{"formula": "loss of one H atom from adsorbed CH3CHCHC to the Rh(100) surface, leaving CH2CHCHC* and H*", "xc": "rev-vdW-DF2", "dTS(C-H), breaking bond [Å]": 1.53, "TS imaginary mode frequency with a frozen slab (absolute value) [cm^-1]": 807, "Bader charge on the adsorbate in the transition state (net) [e]": -0.42, "ZPE(TS) − ZPE(reactant state) [eV]": -0.19}